Computed values

formula	symmetry	case	method	remark	result
Sm2Ta2O7Cl2	#12	at T = 600 K	DFT-r2SCAN	-	median group speed of heat-carrying modes in the direction of best heat conduction 2.4 km s⁻¹; τ_median of heat carriers along the axis of largest κ 2.5 ps
TaPd5Cu2	I4/mmm	-	DFT-r2SCAN	without LO-TO splitting	maximum zone-center phonon frequency (no LO-TO splitting) 220 cm-1
La2HfO5	C2/c	holes	HSE06 with spin–orbit coupling	-	300 K Seebeck coefficient when doped to 1e+18 carriers per cubic centimeter 730 μV/K; 300 K Seebeck coefficient when doped to 1e+19 carriers per cubic centimeter 532 μV/K; 300 K Seebeck coefficient when doped to 1e+20 carriers per cubic centimeter 335 μV/K; 300 K Seebeck coefficient when doped to 1e+21 carriers per cubic centimeter 144 μV/K
terlinguaite (Hg2OCl)	-	at T = 300 K	DFT-r2SCAN	-	frequency ω at which the normalized cumulative κL reaches 50% 23 cm-1; frequency ω at which the normalized cumulative κL reaches 90% 106 cm-1
La2IrAu3Ge4	#99	-	PBEsol with spin–orbit coupling	-	ωp (E ∥ a) 4.6 eV; plasma energy along the c axis 3.1 eV
olivine-type Mn2SnSe4	-	-	r²SCAN+rVV10	-	maximum phonon frequency 269 cm-1; highest longitudinal-optic mode frequency at the Brillouin zone centre 269 cm-1; first moment of the normalized phonon density of states 135 cm-1; Debye temperature θD from the average phonon frequency 259 K; width of the widest forbidden frequency range between phonon bands 0 cm-1; zero-point energy (ZPE) 25.1 meV/atom
BaAuGa	#198	conduction-band electrons	r²SCAN with spin–orbit coupling	The undoped crystal's own electrons and holes change the coefficient by 10 μV/K or more up to 10²¹ per cm³ at 300 K, up to 10²¹ at 600 K and up to 10²¹ at 900 K, and the second set's often at heavier doping and lower temperature too. Those values, of which some even have their sign reversed, hang on the overlap, and on giving electrons and holes the same relaxation time. r2SCAN can close a real gap. HSE06 gives these bands no gap	300 K Seebeck coefficient when doped to 1e+18 carriers per cubic centimeter 13 μV/K; 300 K Seebeck coefficient when doped to 1e+19 carriers per cubic centimeter 13 μV/K; 300 K Seebeck coefficient when doped to 1e+20 carriers per cubic centimeter 12 μV/K; 300 K Seebeck coefficient when doped to 1e+21 carriers per cubic centimeter 1 μV/K
MnHfBr6	#163	-	r²SCAN+U+rVV10	-	phonon free energy at 50 K 20 meV/atom; phonon free energy at 100 K 13 meV/atom; phonon free energy at 200 K -15 meV/atom; phonon free energy at 298 K -55 meV/atom; phonon free energy at 600 K -221 meV/atom; phonon free energy at 1000 K -502 meV/atom
Eu3(BO3)2	#15	-	DFT-r2SCAN	-	mean Eu on-site force constant 129 N/m; mean B on-site force constant 587 N/m; mean O on-site force constant 277 N/m
Sn2Se3S	#6	at T = 600 K	r²SCAN+rVV10	-	frequency ω at which the normalized cumulative κL of 100 nm grains reaches 50% 61 cm-1; frequency ω at which the normalized cumulative κL of 100 nm grains reaches 90% 110 cm-1
Na2ZrSe3	C2/m	-	DFT-r2SCAN	-	Na a-axis RMS displacement at 298 K 0.148 angstrom; b-axis RMS displacement of Na at 298 K 0.142 angstrom; root mean square atomic displacement (Na, ∥ c, 298 K) 0.144 angstrom; Zr a-axis RMS displacement at 298 K 0.102 angstrom; b-axis RMS displacement of Zr at 298 K 0.099 angstrom; root mean square atomic displacement (Zr, ∥ c, 298 K) 0.111 angstrom
defect chalcopyrite zinc aluminum telluride	-	-	r²SCAN+rVV10	-	per-axis rms displacement of Zn atoms from equilibrium at 0 K 0.050 angstrom; per-axis rms displacement of Al atoms from equilibrium at 0 K 0.054 angstrom; per-axis rms displacement of Te atoms from equilibrium at 0 K 0.041 angstrom